Computed values

| Formula | Symmetry | System | Functional | Remark | Result |
|---|---|---|---|---|---|
| CoPt$_2$Ni$_4$ | C2/m, #12 | (100) facet, 8.4 Å thin film | HISS | doubtful | work function 4.64 eV |
| Ca$_2$Ag$_3$AlSn$_4$ | C222, #21 | Pb substituting for Sn ($\mathrm{Pb_{Sn}}$) (site 3 of 3), substitution level 1/12 | HSE06 hybrid DFT | - | mean density of states in a window of roughly ±0.4 eV centred on E$_F$ 0.180 states/eV per atom |